Simulation summary

β-Si3N4 (#176), arsenic atom occupying a silicon lattice site (As_Si), q = -3, As relaxed off-site to a vacancy–interstitial-like geometry, no electron–phonon scattering, defect density 1e20 cm⁻³, isotropic average by HSE06 (partly with r2SCAN force constants) + T-matrix and Boltzmann transport (remark: the same calculation in r2SCAN missed its lab check on dopants that give free carriers; the defect's scattering is probably a little low; this method makes the pure crystal's conductivity far too high) → lattice thermal conductivity at 300 K (with only the defect's force-constant change) 75.6 W/(m K)